Computed values

Task: estimate the ωB97M-V//ωB97X-D3(BJ) result for loss of OH from gas-phase Ru(OH)3⁺ to form Ru(OH)2⁺ (remark: not checked against measurements; a ground state's spin is unsure).
Answer: energy change on dissociation at 0 K 3.11 eV

Task: estimate the B3LYP-D4/C-PCM result for the aqueous cleavage of the Si-O bond of Si(CH3)(OH)2-OSiH3 (a cluster model of a low-k organosilicate) by acid hydrolysis with H3O⁺ (3 further explicit waters, etchant at 1 mol/L, associative path) (remark: this method missed its lab check; probably too high, as the hydronium must stay beside the bond).
Answer: ΔG(lower → upper point) at T = 25 °C using the barrier-determining pair from ωB97M-V 97.6 kJ/mol

Q: What does r²SCAN give for an Nb atom occupying an Ru site in amorphous Ru50Ta50 (average over sites) (remark: a learned potential made the glass)?
A: The Bader charge on the Nb atom is 0.74 e, the Bader atomic volume of Nb is 14.1 Å³, the magnetic moment per Nb atom is 0.0 Bohr magnetons and the distance from Nb to its nearest neighbor is 2.52 Å.

Q: What does r²SCAN ΔSCF give for an O atom (of a hydroxyl; neighbours Zn at 1.94 Å (which has 4 O), Zn at 2.03 Å (3 O), Zn at 2.10 Å (4 O); H at 0.984 Å; 0.98 Å from the defect) at interstitial H (charge -1; as a hydroxyl; nearest metals Zn at 2.6 Å, Zn at 2.6 Å, Zn at 2.6 Å, Zn at 2.7 Å and Zn at 2.7 Å) in a-GaZnO (Ga:Zn = 2:1) (remark: a learned potential made the glass; metals trap two of the electrons, and in HSE06 such forms are almost never as stable as charge +1; includes a lasting rearrangement of the glass; without the cell's charged background, about 0.2 eV higher per unit of positive charge)?
A: The ΔEB(O 1s) with respect to the pristine-film O average is 0.54 eV.

Q: What does PBEsol at r²SCAN's lattice give for Zr on Si's site next to interstitial H in alpha-quartz SiO2 (P3221) (charge -1, C1 symmetry)?
A: The H–Si bond length at the defect (72-site supercell, single k-point) is 1.705 Å.

Q: What does r²SCAN+rVV10//rev-vdW-DF2 give for CH3CHCH2 adsorbed on Co(0001) (remark: the same calculation in rev-vdW-DF2 missed its lab check)?
A: The adsorption energy E_ads (negative = bound) is -1.34 eV and the E_form using CH4 gas and H2 gas as references is 1.82 eV.

Task: estimate the r²SCAN+rVV10 result for a Cl monomer on Ru(0001) (remark: not checked against measurements).
Answer: adatom binding energy relative to the free atom (negative = bound) -4.139 eV

Q: What does HSE06 ΔSCF on r²SCAN+rVV10 geometries give for a C atom (bonded to H, O and 2 C) of intact adsorbed iPrOH on bare (100)-oriented germanium surface with asymmetric dimers in a primitive (2×2) pattern (coverage = 0.78/nm2) (remark: less sure, as electrons probably drifted into a level that the hole pulls down)?
A: The binding energy Eb of the carbon 1s level with respect to the vacuum level of the surface without adsorbates (calibrated to one measured line) is 291.76 eV.

Q: What does ωB97M-V//ωB97X-D3(BJ) give for the gas-phase dissociation YCl2(NEtMe)⁻ → YCl(NEtMe)⁻ + Cl (remark: not checked against measurements)?
A: The energy change on dissociation at 0 K is 5.33 eV.

Q: What does r²SCAN give for an O atom (bonded to 1 In, 1 Ga and 2 Zn; 2.98 Å from the defect) at an O vacancy holding one H (charge +1; as H on metal; the missing O was bonded to 1 In, 1 Ga and 2 Zn; nearest metals Zn at 1.9 Å, In at 2.0 Å, Ga at 2.9 Å, Zn at 3.5 Å and Zn at 3.6 Å) in a-In–Ga–Zn–O with cation ratio In:Ga:Zn = 5:1:6 (remark: such values missed their lab check; a learned potential made the glass; includes a lasting rearrangement of the glass; the sign means little, as η is near 1)?
A: The NQCC C_Q for ¹⁷O is -2.94 MHz and the electric-field-gradient (EFG) asymmetry η is 0.92.

Task: estimate the PBE0-D3(BJ) result for the gas-phase reaction Sc(OtBu)3 + H2O → Sc(OH)(OtBu)2 + tBuOH (remark: not checked against measurements).
Answer: molar enthalpy of reaction, Δ_rH_m, at 298 K 11.4 kJ/mol and ΔS_rxn at 298 K and 1 bar 20 J/(mol K)

Q: What does rev-vdW-DF2 give for NiCp2 adsorbed on bare NiSi(010), in the setting Pnma, whose b is the shortest axis (non-dissociative adsorption, θ = 0.89 nm⁻²) (remark: not checked against measurements; partly dissociated, with a bond stretched by over 18%; the thin slab distorts; the surface is metastable, as it has a lower form)?
A: The adsorption energy (negative if bound) is -2.13 eV.

Q: What does RPBE give for Mg2Rh (I4/mmm) (remark: not checked against measurements)?
A: The (ħω_p,a)² is 23.5 eV² and the squared Drude plasma frequency (ħω_p)² along c is 36.3 eV².

Task: estimate the r²SCAN+rVV10 result for the reaction Sn (adatom) + Si (top layer) → Sn (top layer) + Si (adatom) (an adatom's exchange into the top layer) on clean strained Si(001)-(2×1), ε∥ = −1.5% (periodic surface cell, 2.29 nm²) (remark: not checked against measurements; a bare dimer is flat rather than buckled in some state; a spin crossing wasn't calculated).
Answer: energy barrier measured from an intermediate 1.31 eV, ΔE‡_rev 1.03 eV and overall reaction barrier, maximum energy rise from any state to a subsequent state 1.31 eV

Task: estimate the HSE06 result for the fluorine-on-oxygen substitutional defect in amorphous indium-gallium-zinc oxide (In:Ga:Zn molar ratio of 2:3:1) (at the oxygen site bound to gallium at 1.94 and 2.06 Å and to indium at 2.23 and 2.37 Å prior to defect formation) (remark: a learned potential made the glass; not checked against measurements; one site in one model).
Answer: O-vacancy filling reaction energy vs. ½F2 (q_empty = 0, q_filled = +1, EF at CBM, favorable below zero) -4.77 eV and O-vacancy filling reaction energy vs. ½F2 (q_empty = +2, q_filled = +1, EF at CBM, favorable below zero) -4.71 eV

Task: estimate the r²SCAN + T-matrix and Boltzmann transport result for H on O's site in monoclinic HfO2 (P21/c) (threefold O site, charge -1, H relaxed off the site, no free-carrier scattering, 1e20 defects/cm³, averaged over directions) (remark: this method missed its lab check on dopants that give free carriers; the defect's scattering is probably a little low; the change in the bonds probably reaches beyond the atoms calculated; the host's anharmonic force constants fit less well than usual).
Answer: loss of lattice thermal conductivity (LTC) at 300 K 23 % and excess thermal resistivity at 300 K 24 m K/kW

Q: What does HSE06 give for (O2)_i in amorphous In–Ga–Zn–O (In:Ga:Zn = 2:1:3) (site: beside a void, form at q = 0: triplet O2, metal bonds: none on the first O, Zn at 2.19 Å on the second O) (remark: a learned potential made the glass; not checked against measurements, and a related check on crystals missed; one site in one model)?
A: The (0/-2) CTL below the CBM is 0.71 eV, the (0/-1) CTL below the CBM is 0.93 eV and the (-1/-2) CTL below the CBM is 0.49 eV.

Task: estimate the transition-state theory with Eckart tunneling on ωB97M-V//ωB97X-D3(BJ) result for the gas-phase reaction MoO2Br2 + Si(OH)(NH2)3 → MoO2(OSi(NH2)3)Br + HBr (second reactant: a molecular model of a silanol on nitride; surface modeled: silicon nitride) (remark: not checked against measurements; another of the model's groups binds in the highest saddle, which may lie too low).
Answer: log10 P_rxn (per collision, T = 100 °C, high-pressure limit) -6.6, log10 P_rxn (per collision, T = 200 °C, high-pressure limit) -6.9, log10 P_rxn (per collision, T = 300 °C, high-pressure limit) -7.0 and log10 P_rxn (per collision, T = 400 °C, high-pressure limit) -7.1

Task: estimate the harmonic transition-state theory on RPBE//rev-vdW-DF2 result for CH3NH2* dissociation to CH2NH2* + H* on the Al3Sc(111) surface exposing both Al and Sc.
Answer: decadic logarithm of the forward rate coefficient in s⁻¹ at 200 °C -2.5, decadic logarithm of the forward rate coefficient in s⁻¹ at 300 °C 0.1, decadic logarithm of the forward rate coefficient in s⁻¹ at 400 °C 2.0, log10 of the reverse rate coefficient in s⁻¹ per surface site at 300 °C, for unit coverages of the reacting species 3.1 and common logarithm of the reaction probability per molecule striking the surface from the gas at 300 °C -11.1

Q: What does LAK on r²SCAN geometries give for an O atom (bonded to 1 In and 2 Ga; 3.10 Å from the defect) at interstitial H (charge +1; as a hydroxyl; nearest metals Ga at 2.4 Å, Ga at 2.5 Å, Ga at 2.5 Å, Ga at 2.6 Å and Zn at 2.8 Å) in amorphous InGaZnO4 of low density (5.24 g/cm³) (remark: such values missed their lab check; a learned potential made the glass; the sign means little, as η is near 1)?
A: The NQCC C_Q for ¹⁷O is -3.95 MHz.

Task: estimate the HSE06 (relaxed in HSE06) result for O interstitial in 3:2:1 (In:Ga:Zn) amorphous In-Ga-Zn oxide (at a site where it rests at charge 0 as a peroxide ion, with O bonded to Ga at 1.89 Å, Ga at 2.06 Å, and O bonded to Ga at 2.08 Å, In at 2.15 Å, In at 2.34 Å, Fermi level at the conduction band minimum, against ½O2) (remark: a learned potential made the glass; not checked against measurements, and a related check on crystals missed; one site in one model).
Answer: defect formation energy, q = 0 0.90 eV, defect formation energy, q = -1 0.46 eV and defect formation energy, q = -2 -0.45 eV

Q: What does PBEsol give for a single Co adatom on one layer of pseudomorphic Co on Cu(100) (remark: not checked against measurements; the added element's arrangement is assumed)?
A: The hopping barrier along the easiest diffusion direction is 0.841 eV and the activation energy for adatom exchange with a surface atom is 0.477 eV.

Q: What does ωB97X-D3(BJ) give for gaseous InH3(SMe2)⁻ (doublet, in loosely held pieces, anion of: (dimethyl sulfide)trihydridoindium)?
A: The net Hirshfeld charge on the In atom is 0.14 e and the spin population (Hirshfeld) of the indium atom is 0.01.

Task: estimate the r²SCAN result for N incorporated on the P sublattice paired with a P vacancy in GaP (charge-state-specific ground-state geometry) (remark: not checked against measurements).
Answer: minimum principal component of the elastic dipole tensor, charge state +3, Fermi level at the valence band maximum (positive for expansion) -2.7 eV, intermediate principal value of the force dipole tensor (elastic dipole, positive for dilation of the crystal) in the +3 charge state, EF at the valence band top -1.3 eV and largest elastic dipole eigenvalue at charge +3, Fermi energy at the valence-band maximum (positive if the lattice expands) 3.6 eV

Q: What does r²SCAN+rVV10 give for Sb2 on S-deficient monolayer MoS2 (freestanding, one S vacancy per 16 top S sites) (unreacted on the surface) (remark: this method missed its lab check; the flat form isn't level)?
A: The energy of the heaped or upright form less the flat-lying form is -0.17 eV.

Task: estimate the CCSD(T)//PBE0-D3(BJ) result for the gas-phase reaction Al(CH2CHCH2)(CH3)2 → Al(CH2CHCH)(CH3) + CH4 (remark: not checked against measurements).
Answer: 298 K enthalpy of reaction 82.9 kJ/mol

Q: What does B2GP-PLYP-D3(BJ)//ωB97X-D3(BJ) give for gaseous AlBr3 (name: aluminium tribromide) (remark: not checked against measurements)?
A: The electron affinity (vertical) is 0.27 eV, the EA_ad is 1.50 eV and the vertical electron detachment energy of the anion is 2.66 eV.

Q: What does ωB97M-V/SMD//B3LYP-D4 give for the aqueous cleavage of the Si-N bond of Si(NH2)3-NHBH2 (a cluster model of SiBN) by acid hydrolysis with H3O⁺ (3 further explicit waters, etchant at 1 mol/L, associative path) (remark: this method missed its lab check)?
A: The relative Gibbs energy of the pre-reactive complex (25 °C, separated reactants as zero) is -17.8 kJ/mol, the G_rel of the 1st TS (forming Si–O bond, 25 °C, zero at separated reactants) is -1.2 kJ/mol, the G(first intermediate, adduct) − G(separated reactants) at 25 °C is -27.1 kJ/mol, the ΔG(TS2, 3 H transfers) vs. separated reactants at 25 °C is -0.5 kJ/mol, the Gibbs free energy of the second intermediate (adduct) relative to the separated reactants at 25 °C is -78.6 kJ/mol and the G(TS3) − G(separated reactants) at 25 °C for forming the Si–O bond with 2 H transfers is -15.2 kJ/mol.

Q: What does RPBE ΔSCF on r²SCAN+rVV10 geometries give for a C atom (bonded to H and 2 C, and to 2 W of the surface; C-C 1.46 to 1.47 Å, C-surface W 2.43 to 2.45 Å; one of 2 alike) of intact adsorbed PhSH on bare (110)-oriented tungsten surface (coverage = 0.88/nm2) (remark: not checked against measurements; at best metastable, as a reacted form is lower)?
A: The core-level C 1s binding-energy shift (relative to C bonded to H and 2 C in gaseous PhSH, 1.39 and 1.40 Å from its heavy neighbours, after adding the adsorbate-free surface's work function) is -0.72 eV.

Task: estimate the r²SCAN result for a Zn atom (bonded to 3 O; to 4 O without the defect; 3.23 Å from the defect) at an O vacancy (charge 0; the missing O was bonded to 1 In, 1 Ga and 2 Zn; nearest metals Zn at 1.6 Å, In at 1.9 Å, Zn at 2.3 Å, Ga at 2.5 Å and Zn at 3.2 Å) in a-In–Ga–Zn–O with cation ratio In:Ga:Zn = 1:1:2 (remark: such values missed their lab check; a learned potential made the glass; it may ionize in a larger cell; includes a lasting rearrangement of the glass).
Answer: ⁶⁷Zn quadrupolar coupling constant C_Q 51.3 MHz and electric-field-gradient (EFG) asymmetry η 0.46

Task: estimate the r²SCAN result for the bcc W(110) / 3 atomic planes of Ta-terminated rock-salt TaN(111) / fcc Cu(111) junction (layers named in order from the bottom, domain matching 10:9:12 in surface cells, strain within 4.1%, close-packed rows offset in azimuth by 0° then 29° relative to the preceding layer) (remark: an idealized interface).
Answer: spacing between the terminal TaN plane and the first plane of the upper Cu 2.23 Å, min. N-Cu interatomic distance, TaN/Cu (top interface) 3.54 Å and min. Ta-Cu interatomic distance, TaN/Cu (top interface) 2.51 Å

Task: estimate the B2GP-PLYP-D3(BJ)//ωB97X-D3(BJ) result for the gas-phase dissociative electron attachment e⁻ + Ga(NEt2)3 → Ga(NEt2)2⁻ + NEt2 (remark: not checked against measurements).
Answer: Eth (thermochemical, 0 K) 1.70 eV